{"compound": "La10Ge3Sb3", "space_group": "No. 189", "method": "r2SCAN", "V_zz at the Ge nucleus [×10²¹ V/m²]": 4.56, "Ge quadrupolar asymmetry parameter η_Q": 0.87, "absolute value of the nuclear quadrupole coupling constant of germanium [MHz]": 21.6, "highest ν_NQR(Ge) [MHz]": 3.37, "V_zz at the Sb nucleus [×10²¹ V/m²]": 6.42, "Sb quadrupolar asymmetry parameter η_Q": 0.31}